Calculated properties

C on O's site next to Hf on Al's site in alpha-Al2O3 in R-3c (charge 0, spin 1/2, about C1 symmetry, nucleus: Hf with 5 O at 1.99 to 2.15 Å and 1 C at 2.05 Å, part of the defect, 2.05 Å from the atom with the most spin) was studied in r²SCAN on HSE06 geometries (remark: the isotropic part lacks core polarization), where its isotropic hyperfine coupling constant of ¹⁷⁷Hf equals 213 MHz and its axial part (A∥ − A_iso)/2 of the ¹⁷⁷Hf hyperfine tensor equals 20.4 MHz.
Within DFT-HSE06, a complex of a substitutional F impurity at the O site and a substitutional Ti impurity at the Hf site (F_O–Ti_Hf) in HZO in Pc, #7 (polar orthorhombic phase, Hf and Zr in alternate (001) planes, charge +2, spin 1/2, on the O site with 1 Hf and 2 Zr at a mean 2.11 Å, about C1 symmetry, nucleus: Hf with 7 O at 2.11 to 2.22 Å, 2.16 Å from the atom with the most spin) (remark: hardly checked against measurements for such a metal; the isotropic part lacks core polarization) is found to have an isotropic hyperfine coupling constant of ¹⁷⁷Hf of -15.1 MHz and an axial part (A∥ − A_iso)/2 of the ¹⁷⁷Hf hyperfine tensor of -0.52 MHz.
Within PBEsol on HSE06 geometries, a complex of a substitutional C impurity at the O site and a substitutional Y impurity at the Hf site (C_O–Y_Hf) in monoclinic hafnium oxide in P2₁/c, #14 (charge 0, spin 1/2, on the O site with 3 Hf at a mean 2.08 Å, about C1 symmetry, nucleus: Hf with 6 O at 2.07 to 2.27 Å and 1 C at 2.23 Å, 2.23 Å from the atom with the most spin) (remark: the isotropic part lacks core polarization) is found to have an isotropic hyperfine coupling constant of ¹⁷⁷Hf of -16.3 MHz and an axial part (A∥ − A_iso)/2 of the ¹⁷⁷Hf hyperfine tensor of 1.19 MHz.
Ti on Hf's site in HfSiO4 in I41/amd (charge +1, spin 1/2, about C1 symmetry, nucleus: Hf with 8 O at 2.06 to 2.32 Å, 2.13 Å from the atom with the most spin) was studied in PBEsol on HSE06 geometries (remark: the isotropic part lacks core polarization), where its isotropic hyperfine coupling constant of ¹⁷⁷Hf equals -11.2 MHz and its axial part (A∥ − A_iso)/2 of the ¹⁷⁷Hf hyperfine tensor equals -0.38 MHz.
Within DFT-HSE06, a complex of a substitutional Hf impurity at the Al site and a substitutional S impurity at the N site (Hf_Al–S_N) in aluminum nitride (charge +1, spin 1/2, about Cs symmetry, nucleus: Hf with 4 N at 2.03 to 2.40 Å and 1 S at 2.41 Å, part of the defect and with the most spin) (remark: hardly checked against measurements for such a metal; the orbital term is left out, and may be large; the isotropic part lacks core polarization) is found to have an isotropic hyperfine coupling constant of ¹⁷⁷Hf of -46.4 MHz and an axial part (A∥ − A_iso)/2 of the ¹⁷⁷Hf hyperfine tensor of -11.7 MHz.